Simulation summary

| formula | space group | case | functional | result |
|---|---|---|---|---|
| Fe$_2$HfAl | Fm$\bar{3}$m | - | DFT (r2SCAN) | formation energy -0.2 eV per atom |
| BaLa2Cr2TiO9 | Cmmm | - | r²SCAN+U | total magnetic moment per atom 0.0 μB per atom |
| PbW$_3$O$_9$ | Amm2 | - | DFT (r2SCAN) | total magnetic moment per atom 0.0 μB per atom |
| ordered Rb$_{0.5}$K$_{0.5}$NbO$_3$ | P4/mmm | ISPIN = 1 | r²SCANh | volume 13 Å³ per atom |